Calculated properties

silanol-terminated SiO2(101) in the α-cristobalite structure, αOH = 4.9 OH/nm² (single silanols only), reaction O-H* + O-SiCl3* → (O)2SiCl2* + HCl (later ligand exchange; following O-H* + SiCl4 → O-SiCl3* + HCl; the grafted Si is bonded to one O of the surface), 1.63 nm² surface cell by transition-state theory on ωB97M-V//r²SCAN+rVV10 (remark: r2SCAN+rVV10 missed its lab check on barriers) => log10 k (k in s⁻¹) at 100 °C -7.8, log10 k (k in s⁻¹) at 200 °C -3.7, log10 k (k in s⁻¹) at 300 °C -1.1, log10 k (k in s⁻¹) at 400 °C 0.8
Ge(100)-(2×1), SH + H on every dimer, non-alternating (all SH on the same side of the dimer row), reaction S-H* + InMe3 → S-InMe2* + CH4 (first ligand exchange), 1.28 nm² surface cell by transition-state theory on ωB97M-V//r²SCAN+rVV10 with a CCSD(T) cluster correction (remark: r2SCAN+rVV10 missed its lab check on barriers) => log10 k (s⁻¹) for barrier crossing from the adsorbed state, 300 °C 5.9, log10 k (s⁻¹) for barrier crossing from the adsorbed state, 400 °C 6.9